With harmonic transition-state theory on optB88-vdW//rev-vdW-DF2, we obtain for the reaction CH3CH(CH3)OH* → CH3CH(CH3)O* + H* on Ru(0001) precovered with 2.5 acac per nm² (1.59 nm² cell, acac: acetylacetonate) (remark: the same calculation in rev-vdW-DF2 missed its lab check on clean surfaces' barriers; the barrier may be too high, as the path starts above the reactants' lowest state; any barrier to entering the layer is left out; may be too fast, as any rise to the separated fragments isn't counted) a log10 of the probability of reaction per impinging gas molecule at 300 °C, provided the layer does not block it of -1.2.

With harmonic transition-state theory on optB88-vdW//rev-vdW-DF2, we obtain for the decomposition of *RhCl(PF3)2 to *RhCl(PF3) and *PF3 on CH3-modified Rh(111) (CH3 coverage 6.4 nm⁻²) (lateral cell area: 1.57 nm²) (remark: the same calculation in rev-vdW-DF2 missed its lab check on clean surfaces' barriers; the barrier may be too high, as the path starts above the reactants' lowest state; any barrier to entering the layer is left out; may be too fast, as any rise to the separated fragments isn't counted) a log10 of the probability of reaction per impinging gas molecule at 300 °C, provided the layer does not block it of 0.0.

With harmonic transition-state theory on r2SCAN+rVV10//rev-vdW-DF2, we obtain for Ir(acac)3* ⟶ Ir(acac)2* + acac* over Ir(111) at a precoverage of 3.7 CH3 nm⁻² (1.61 nm² cell, acac: acetylacetonate) (remark: the same calculation in rev-vdW-DF2 missed its lab check on clean surfaces' barriers; any barrier to entering the layer is left out; DFT didn't follow the whole path; may be too fast, as any rise to the separated fragments isn't counted) a log10 of the probability of reaction per impinging gas molecule at 300 °C, provided the layer does not block it of -1.9.

Calculations on Mo(CH2CHCHCH2)3* → Mo(CH2CHCHCH2)2* + CH2CHCHCH2* on Mo(110) with 1.7 CH2CHCHCH2/nm² preadsorbed (lateral cell area: 1.75 nm²) with harmonic transition-state theory on optB88-vdW//rev-vdW-DF2 (remark: the same calculation in rev-vdW-DF2 missed its lab check on clean surfaces' barriers; the barrier may be far too high, as the path may not begin at the reactant's lowest pose; a lower path, on which other bonds change too, may exist; any barrier to entering the layer is left out; only an estimate, as no saddle converged; may be too fast, as any rise to the separated fragments isn't counted) yield a log10 of the probability of reaction per impinging gas molecule at 300 °C, provided the layer does not block it of 0.0.

Calculations on the reaction Ni(CH2CHCH2)(Cp)* → Ni(cyclo[CCHCHCHCH])(CH2CHCH2)* + H* on Ni/Si-terminated NiSi(111) precovered with 5.2 Cl per nm² (lateral cell area: 1.16 nm²) with harmonic transition-state theory on RPBE//rev-vdW-DF2 (remark: the layer rearranges into a higher form than its reference, and a lower one may exist; the search may have missed a lower arrangement of the layer; may be too fast, as any rise to the separated fragments isn't counted) yield a log10 of the probability of reaction per impinging gas molecule at 300 °C, provided the layer does not block it of -22.0.

With harmonic transition-state theory on r2SCAN+rVV10//rev-vdW-DF2, we obtain for the reaction TiCpCl3* → TiCpCl2* + Cl* on Si-terminated C54-TiSi2(111) precovered with 5.1 I per nm² (lateral cell area: 1.36 nm²) (remark: the same calculation in rev-vdW-DF2 missed its lab check on clean surfaces' barriers; any barrier to entering the layer is left out; may be too fast, as any rise to the separated fragments isn't counted) a log10 of the probability of reaction per impinging gas molecule at 300 °C, provided the layer does not block it of -5.4.

With harmonic transition-state theory on rev-vdW-DF2, we obtain for the reaction SiH3Cl* → SiH2Cl* + H* on Ni-terminated δ-Ni2Si(100) (axes b < a < c) precovered with 2.9 PF3 per nm² (1.05 nm² cell) (remark: this method missed its lab check on clean surfaces' barriers) a log10 of the probability of reaction per impinging gas molecule at 300 °C, provided the layer does not block it of 0.0.